Computed values

At the DFT-r2SCAN level, CaCo₄As₂ in P4₂/mnm, tetragonal shows a ΔHf of -0.3 eV per atom.
At the r2SCAN+rVV10 level, C₂H₁₀N₂O₈P₂Zn₂ in C2/c, monoclinic shows a dNN(N–H) of 1.03 Å, a dNN(H–C) of 1.09 Å, a dNN(P–O) of 1.53 Å and a dNN(Zn–O) of 1.92 Å.